dried a-SiO2 substrate with strained Si exposed at the surface and free OH at 1.4 groups/nm², reaction MoCl5 → MoCl4* + Cl* at a full inhibitor layer of aniline (bound by aniline → C6H6N* + H*; 1.4 per nm²), cell footprint 1.45 nm², gas pressure set to 10 Pa by transition-state theory on rev-vdW-DF2//r2SCAN+rVV10 (remark: not checked against measurements; one patch of a glass that a learned potential made; the slab has a lower form; with estimated vibrations) => activation energy of the reaction from the adsorbed state, from the local Arrhenius slope at 400 °C 1.46 eV, common logarithm of the forward reaction rate coefficient (per second, from the adsorbed state) at 400 °C 2.3, log10 of the back-reaction rate constant in s⁻¹ at 400 °C 4.3, lg(r_f / s⁻¹) per site, reverse reaction excluded, T = 400 °C -4.8